First-principles data

Compound  Symmetry  Case  Functional  Remark  Energy of formation [eV per atom]
monoclinic In<sub>4</sub>Al<sub>4</sub>N<sub>2</sub>As<sub>3</sub>P<sub>3</sub>  No. 8  -  PET-MAD-S 1.6 (machine-learned potential)  -  -0.4
monoclinic CuAgZnSnS<sub>4</sub>  No. 4  -  PET-OMat-S (machine-learned potential)  -  -0.4
stillwellite-type PbBPO<sub>5</sub>  -  -  MACE-MPA-0 (machine-learned potential)  -  -2.3
rhombohedral Ge<sub>4</sub>P<sub>7</sub>N  No. 146  -  GGA-PBEsol  -  0.1
orthorhombic GdPd<sub>2</sub>Si  No. 62  -  MACE-MPA-0 (machine-learned potential)  -  -1.0
orthorhombic Ti<sub>3</sub>Co  No. 44  -  r²SCAN  doubtful: it includes the strain energy of another functional's geometry  -0.1
tetragonal Pb<sub>3</sub>PdO<sub>4</sub>  No. 139  -  WC  -  -0.8
tetragonal La<sub>2</sub>ScTe<sub>2</sub>S<sub>2</sub>  No. 139  -  GGA-PBEsol  -  -1.8
trigonal Mo<sub>3</sub>VSe<sub>7</sub>Te  No. 156  -  DFT-LDA  doubtful  -0.7
trigonal Pt<sub>2</sub>Se<sub>3</sub>S  No. 164  -  r²SCAN+D3(BJ)  -  -0.5
MnRhCl6  C2  sheet, 1 layer  r²SCAN  doubtful: it includes the strain energy of another functional's geometry  -1.1
trigonal TaWN<sub>2</sub>  No. 156  -  GGA-PBEsol  -  -0.5